Calculated properties

RPBE on rescaled r2SCAN geometries predicts that a freestanding NW (wire axis ∥ [100], D = 0.45 nm) of PdSi (space group Pnma, no. 62) (6 atoms per unit cell, composition Pd3Si3) (remark: this method missed its lab check on elements' work functions; partly reconstructed from the ideal cut; counted from a Fermi level inside its gap) has a Φ of 4.26 eV.
RPBE on rescaled r2SCAN geometries predicts that a free-standing (100) nanofilm (thickness 1.1 nm) of AuAl2 (space group Fm-3m, no. 225) (7-atomic-layer slab with two Al-terminated surfaces) (remark: this method missed its lab check on elements' work functions) has a Φ of 4.29 eV.
r2SCAN+rVV10 predicts that Rh(100) + 20.9 H/nm² (adsorbed on the bare surface) (simulation cell with a 1.15 nm² cross-section parallel to the surface) (remark: its electronic state is in doubt; r2SCAN+rVV10's magnetism here may be an artefact; this method missed its lab check on level shifts) has an electron work function of 5.50 eV and a change in work function from the unmodified surface of 0.29 eV.
PBEsol on rescaled r2SCAN geometries gives a free-standing 2.9 nm thick (100) film of TaC (space group Fm-3m) (13 atomic layers) (remark: this method missed its lab check on elements' work functions) a Φ of 3.78 eV.
r²SCAN predicts that a freestanding NW (wire axis ∥ [110], D = 0.77 nm) of Os2Al3 (space group I4/mmm, no. 139) (15 atoms per unit cell, composition Al9Os6) (remark: this method missed its lab check on elements' work functions; magnetic here, unlike the bulk, perhaps spuriously) has a Φ of 4.45 eV.
r2SCAN+rVV10 gives initially bare Ag(111), after adsorbing 6.9 Br per nm² (0.86 nm² cell) (remark: a rebuilt layer, which a real surface needn't reach; this method missed its lab check on level shifts) an electron work function of 5.62 eV and a change in work function from the unmodified surface of 1.11 eV.
RPBE on rescaled r2SCAN geometries predicts that a freestanding NW (wire axis ∥ [111], D = 0.42 nm) of TaN (space group Fm-3m, no. 225) (10 atoms per unit cell, composition Ta5N5) (remark: this method missed its lab check on elements' work functions; counted from a Fermi level inside its gap) has a Φ of 3.63 eV.
RPBE//r2SCAN+rVV10 predicts that Mo(211) + 6.2 Br/nm² (adsorbed on the bare surface) (simulation cell with a 0.97 nm² cross-section parallel to the surface) (remark: r2SCAN+rVV10 missed its lab check on level shifts; r2SCAN+rVV10's magnetism here may be an artefact) has an electron work function of 4.51 eV and a change in work function from the unmodified surface of 0.58 eV.
rev-vdW-DF2 predicts that H adatoms on Al/Cu-terminated η2-CuAl(001), axes b < c < a (1.23 nm² of surface per periodic cell) (remark: the surface itself rearranges) has a WF at 12.2 per nm² of 5.40 eV, an adsorbate Bader charge, averaged over the adlayer, at 12.2 adsorbates/nm² of -0.62 e, a WF at 14.6 per nm² of 5.52 eV, an adsorbate Bader charge, averaged over the adlayer, at 14.6 adsorbates/nm² of -0.63 e, a WF at 16.2 per nm² of 5.24 eV and an adsorbate Bader charge, averaged over the adlayer, at 16.2 adsorbates/nm² of -0.62 e.
r2SCAN+rVV10 predicts that a rearranged form of bare C54-TiSi2(001), after adsorbing 7.7 O per nm² (1.57 nm² cell) (remark: a rebuilt layer, which a real surface needn't reach) has an electron work function of 4.82 eV and a change in work function from the unmodified surface of 0.32 eV.
r²SCAN predicts that a freestanding NW (wire axis ∥ [0001], D = 0.86 nm) of Cu2Al3 (space group P-3m1, no. 164) (20 atoms per unit cell, composition Al12Cu8) (remark: this method missed its lab check on elements' work functions) has a Φ of 4.63 eV.
r²SCAN predicts that a freestanding NW (wire axis ∥ [001], D = 1.07 nm) of IrSi (space group Pnma, no. 62) (40 atoms per unit cell, composition Ir20Si20) (remark: this method missed its lab check on elements' work functions) has a Φ of 4.83 eV.
r2SCAN on rescaled PBEsol geometries gives a freestanding NW (wire axis ∥ [100], D = 0.48 nm) of Ni (space group Fm-3m, no. 225) (6 atoms per unit cell) (remark: this method missed its lab check on elements' work functions) a Φ of 4.20 eV.
RPBE on rescaled r2SCAN geometries predicts that a freestanding NW (wire axis ∥ [10-10], D = 0.48 nm) of Re (space group P63/mmc, no. 194) (6 atoms per unit cell) (remark: this method missed its lab check on elements' work functions) has a Φ of 4.10 eV.
RPBE on rescaled PBEsol geometries predicts that a free-standing 2.94 nm thick (100) film of Co (space group Fm-3m) (17 atomic layers) (remark: this method missed its lab check on elements' work functions) has a Φ of 4.37 eV.
r2SCAN+rVV10 predicts that the half-monolayer (2×1)-O structure on W(110), with O in threefold-coordinated hollows, after adsorbing F at an areal density of 21.2 × 10¹⁴ cm⁻² (simulation cell with a 1.13 nm² cross-section parallel to the surface) (remark: a rebuilt layer, which a real surface needn't reach; this method missed its lab check on level shifts) has an electron work function of 6.49 eV and a change in work function from the unmodified surface of 1.36 eV.